{"compound": "C10H18Br2N4S2Sn", "space_group": "P-1", "system": "[010] axis strained uniaxially by -1.2%", "method": "HISS", "remark": "doubtful: the cell's symmetry or starting geometry may have kept it from a lower structure", "computed min. direct gap [eV]": 4.930, "mh* (harmonic average over directions) [m_0]": 2.642}
{"compound": "Sn2Mg2SSe3", "space_group": "P3m1", "system": "with the lattice vectors of Pb2Mg2SSe3", "method": "GW (G0W0 from HSE06)", "computed min. direct gap [eV]": 2.267}
{"compound": "CdTiN2", "space_group": "Pna21", "method": "rSCAN", "computed min. direct gap [eV]": 2.844}
{"compound": "InGa3SbAs3", "space_group": "P1", "system": "with the lattice vectors of InAl3SbAs3", "method": "HSE", "computed min. direct gap [eV]": 0.616}
{"compound": "NiAs-type BaO", "system": "(11-20) plane strained biaxially by -0.8%", "method": "revM06", "computed min. direct gap [eV]": 5.418, "median optical excitation energy [eV]": 11.06, "expt.": "unstrained BaO (NaCl type, Fm-3m): smallest direct gap 3.98 eV (single crystal, 2 K, direct gap at X point)"}
{"compound": "KZnCoH6", "space_group": "P312", "method": "HSE", "computed min. direct gap [eV]": 3.739}
{"compound": "CsMnSb", "space_group": "P4/nmm", "system": "on the lattice of RbMnSb", "method": "evGW@r2SCAN", "computed min. direct gap [eV]": 0.900}
{"compound": "InSiTe3", "space_group": "P-31m", "method": "HSE06+D3", "computed min. direct gap [eV]": 1.315}
{"compound": "BaSb3", "space_group": "P2_1/c", "system": "(001) plane strained biaxially by -1.2%", "method": "PBEsol+D3", "computed min. direct gap [eV]": 0.721}
{"compound": "ZrTeS2", "space_group": "Pm", "system": "+2% biaxial strain in the (001) plane", "method": "r2SCAN+D3(BJ)", "computed min. direct gap [eV]": 0.483}
{"compound": "NaSe", "space_group": "Cmce", "method": "HSE03", "computed min. direct gap [eV]": 1.806, "mh* (harmonic average over directions) [m_0]": 0.895}
{"compound": "P3AsS6", "space_group": "P2_1/m", "method": "HSE06+D3(BJ)", "computed min. direct gap [eV]": 1.224}
{"compound": "C52H32N6", "space_group": "P-1", "system": "at 0.5 GPa", "method": "DD-RSH-CAM", "computed min. direct gap [eV]": 3.708}
{"compound": "C30H18", "space_group": "P2_1/c", "method": "GW (G0W0 from r2SCAN)", "computed min. direct gap [eV]": 4.180}
{"compound": "KNbS3", "space_group": "Amm2", "method": "optPBE-vdW", "remark": "doubtful: it relaxed to a cell whose proportions differ from the given one's by over 8%", "computed min. direct gap [eV]": 1.215}
{"compound": "C16H11BrO", "space_group": "P21/c", "system": "at 0.5 GPa", "method": "HSE06+D3", "computed min. direct gap [eV]": 2.704, "mh* (harmonic average over directions) [m_0]": 3.895}
{"compound": "Li4CdN2", "space_group": "C2/m", "system": "+2.4% biaxial strain in (0001), no Poisson relaxation", "method": "PBE0-1/3", "computed min. direct gap [eV]": 3.705, "median optical excitation energy [eV]": 6.553}
{"compound": "CH4N2Se", "space_group": "Pmc21", "system": "at 1 GPa", "method": "HSE06+D3", "computed min. direct gap [eV]": 3.928}
{"compound": "Hg2Mg3S4Se", "space_group": "R3m", "system": "with the lattice vectors of Pb2Mg3S4Se", "method": "mBJ", "computed min. direct gap [eV]": 1.140}
{"compound": "RbAgSiCl6", "space_group": "P312", "method": "WC", "computed min. direct gap [eV]": 2.552}
{"compound": "PbN3Cl", "space_group": "P2_1/m", "method": "r2SCANh", "computed min. direct gap [eV]": 3.882, "median optical excitation energy [eV]": 6.510}
{"compound": "Cs2PbZn2S4", "space_group": "C2/m", "system": "(001) plane strained biaxially by +0.8%", "method": "GGA-PBEsol", "computed min. direct gap [eV]": 1.738}
{"compound": "Hf2SnGeO8", "space_group": "Cmmm", "method": "LDA", "computed min. direct gap [eV]": 1.878}
{"compound": "HfSeTe", "space_group": "I2_12_12_1", "method": "GGA-PBEsol", "computed min. direct gap [eV]": 1.528}